Calculated properties

Q: What does optB88-vdW give for Cu2InO4 (space group I41/a)?
A: The magnetization M is 0.01 μ_B/atom.